DFT results

| Formula | System | Theory | Remark | Result |
|---|---|---|---|---|
| a-Ga-Zn-O (cation ratio Ga:Zn = 1:2) | O atom (bonded to 1 Ga and 2 Zn; 3.54 Å from the defect) at interstitial H (charge +1; as a hydroxyl; nearest metals Zn at 2.4 Å, Ga at 2.4 Å, Zn at 2.5 Å, Zn at 2.7 Å and Ga at 2.9 Å) | r2SCAN meta-GGA | not checked against measurements; a learned potential made the glass; without the cell's charged background, about 0.2 eV higher per unit of positive charge; with the core hole its sign may differ | initial-state oxygen 1s core-electron binding energy minus its mean value in the film without defects -0.25 eV; O 1s BE shift (initial state only, same atom, defective minus pristine) 0.17 eV |
| amorphous In-Ga-Zn oxide (In:Ga:Zn = 3:1:2) | In atom (with a share of the trapped electrons; neighbours O at 2.08, 2.12, 2.19, 2.20 and 2.34 Å; nearest metal Ga at 3.07 Å; 2.19 Å from the defect) at an O vacancy with one H 4.4 Å away (charge -1; as H on metal; the missing O was bonded to 3 In; the metals nearest to the vacant site are In at 1.5 Å, In at 2.2 Å, Ga at 2.5 Å, In at 2.7 Å and In at 3.5 Å) | HSE06 ΔSCF on r2SCAN geometries | not checked against measurements; a learned potential made the glass; it may ionize in a larger cell; metals trap two of the electrons, and in HSE06 such forms are almost never as stable as charge +1; includes a lasting rearrangement of the glass; without the cell's charged background, about 0.2 eV higher per unit of positive charge | In 3d chemical shift in binding energy, referenced to the average of all In sites in the defect-free film -0.23 eV |